Ca2Ga7In (P-4m2, #115) by r2SCAN → theoretical Eg 0.00 eV
Ag3F8In (P1, #1) by r2SCAN → energy above the convex hull 78 meV/atom, crystal binding energy relative to isolated atoms 3.23 eV per atom, density ρ 4.80 g/cm3
AmBa2GdO6 (Fm-3m, #225) by r2SCAN → Am–O nearest-neighbor distance 2.12 angstrom, Gd–O nearest-neighbor distance 2.25 angstrom, Ba–O nearest-neighbor distance 3.09 angstrom
Fe4MnTa (F-43m, #216) by r2SCAN → absorption cross section per unit volume of a small sphere in water from 400 to 700 nm 13 μm²/μm³, absorption cross section per unit volume of a small sphere in water from 700 to 1350 nm 3.6 μm²/μm³
AlInSn2Sr3 (Imm2, #44) by r2SCAN → Sr 4d projected DOS at the Fermi level (states/eV per Sr atom) 0.34, In 5s projected DOS at the Fermi level (states/eV per In atom) 0.044, In 5p projected DOS at the Fermi level (states/eV per In atom) 0.22, Al 3p projected DOS at the Fermi level (states/eV per Al atom) 0.22, Sn 5s projected DOS at the Fermi level (states/eV per Sn atom) 0.002, Sn 5p projected DOS at the Fermi level (states/eV per Sn atom) 0.16
Ga2Mg3Zn (Cmmm, #65) by r2SCAN → electric field gradient Vzz at Zn -0.66 ×10²¹ V/m², quadrupole asymmetry parameter for zinc 0.36, magnitude of the Zn quadrupole coupling constant 1.94 MHz, highest-frequency Zn NQR line 0.569 MHz, electric field gradient Vzz at Ga -3.02 ×10²¹ V/m², quadrupole asymmetry parameter for gallium 0.09
As4F13Tl (I-4, #82) by r2SCAN → mean Tl Bader volume 30.9 Å³, mean As Bader volume 14.7 Å³, mean F Bader volume 15.2 Å³
Al2MnRh (P4/mmm, #123) by r2SCAN → Mn–Al nearest-neighbor distance 2.61 angstrom, Rh–Al nearest-neighbor distance 2.61 angstrom